DFT results

- ordered Mg<sub>0.75</sub>Cd<sub>0.25</sub>Te (P-43m, No. 215): r²SCAN-L ΔE<sub>mix</sub> vs. F-43m CdTe and F-43m MgTe 0.806 meV per atom
- ordered Mg<sub>0.5</sub>Cd<sub>0.5</sub>Te (P-4m2, No. 115): B3PW91 (remark: doubtful: it includes the strain energy of another functional's geometry) ΔE<sub>mix</sub> vs. F-43m CdTe and F-43m MgTe 1.440 meV per atom
- ordered Mg<sub>0.25</sub>Cd<sub>0.75</sub>Te (P-43m, No. 215): DFT-HSE06 (remark: doubtful: it includes the strain energy of another functional's geometry) ΔE<sub>mix</sub> vs. F-43m CdTe and F-43m MgTe 1.246 meV per atom